Computed values

We ran r²SCAN+SOC on Ga6PN3Sb2 in Cm (remark: doubtful: it includes the strain energy of another functional's geometry) and found that its energy of mixing from Ga3P2Sb and Ga3N2Sb in the Cm structure is 147.4 meV/atom.